DFT results

When CrRu2Ga (Fm-3m) is calculated with PBEsol+DMFT, the largest persistent d-electron local moment in the paramagnet is 1.487 Bohr magnetons, the instantaneous d-shell moment (maximum over sites) is 2.384 Bohr magnetons and the quasi-particle mass in units of the bare band mass is 2.402.

We ran PBEsol on cubic BaCa₃Pd (Pm3̄m) and found that its softest optical mode frequency at q = 0 (negative if unstable) is 40.10 cm⁻¹, its λ is 0.270 and its conduction-electron mean free path at room temperature is 6.361 nm.